Calculated properties

## triclinic As2OS2 [P1, no. 1], neutral vacant O site (Va(O)) (site 2 of 2), 30-atom cell, from the pure elements
LDA results
remark: doubtful: it includes the strain energy of another functional's geometry
formation energy: 2.81 eV

## monoclinic Nb4Pt5Ge5 [C2, no. 5], neutral vacant Pt site (Va(Pt)) (7-fold site), 28-atom cell, from the pure elements
revTPSS results
remark: doubtful: it includes the strain energy of another functional's geometry
formation energy: 2.14 eV

## hexagonal MnPd3 [P63/mmc, no. 194], neutral vacant Mn site (Va(Mn)), 24-atom cell, Mn-rich
r²SCAN results
formation energy: 2.72 eV

## trigonal NbW4Mo [P3m1, no. 156], neutral vacant Mo site (Va(Mo)), 36-atom cell, from the pure elements
PET-OMat-S (machine-learned potential) results
formation energy: 4.12 eV

## Ba2CaPd3Bi4 [P-4m2], neutral Ba vacancy, 30-atom cell, from the pure elements
MACE-MPA-0 (machine-learned potential) results
formation energy: 3.22 eV

## monoclinic Cd4ZnS3Se2 [Cm, no. 8], neutral vacant Cd site (Va(Cd)) (site 2 of 4), 30-atom cell, from the pure elements
HSE06 results
remark: doubtful: it includes the strain energy of another functional's geometry
formation energy: 3.74 eV

## orthorhombic Mn2FePdNi8 [Amm2, no. 38], neutral vacant Ni site (Va(Ni)) (site 4 of 5), 24-atom cell, from the pure elements
WC results
remark: doubtful: it includes the strain energy of another functional's geometry
formation energy: 2.26 eV

## tetragonal Y2Ni4Ga3Si [P-4m2, no. 115], neutral vacant Y site (Va(Y)), 30-atom cell, from the pure elements
HSE06 results
remark: doubtful: it includes the strain energy of another functional's geometry
formation energy: 4.49 eV

## trigonal CaLaAl2Si2 [P-3m1, no. 164], neutral vacant Ca site (Va(Ca)), 24-atom cell, from the pure elements
HSE06 results
remark: doubtful: it includes the strain energy of another functional's geometry
formation energy: 2.85 eV

## SnGe2Si3N8 [R3m], neutral Ge-on-Si antisite, 28-atom cell, from the pure elements
PET-OMAD-S+D3(BJ) (machine-learned potential) results
formation energy: 2.58 eV

## hexagonal Zr2Fe3Ge [P63/mmc, no. 194], neutral antisite Zr on the Fe sublattice (Zr(Fe)), 36-atom cell, from the pure elements
r2SCAN+rVV10 results
remark: doubtful: it includes the strain energy of another functional's geometry
formation energy: 1.48 eV

## rhombohedral Ga3Al4P7 [R3, no. 146], neutral Al interstitial (Al(i)), 28-atom cell, from the pure elements
PET-OMat-S+D3(BJ) (machine-learned potential) results
formation energy: 3.62 eV